compound, space group, method, remark, piezoelectric stress coefficient (e11) [C/m²], piezoelectric stress coefficient (e14) [C/m²], piezoelectric stress coefficient (e15) [C/m²], piezoelectric stress coefficient (e22) [C/m²], piezoelectric stress coefficient (e31) [C/m²], piezoelectric stress coefficient (e33) [C/m²]
AgBi2SbS6, R3, r2SCAN+rVV10 and r2SCAN, signs depend on the cell's orientation, -0.62, -0.34, 0.58, 0.46, 1.04, 0.72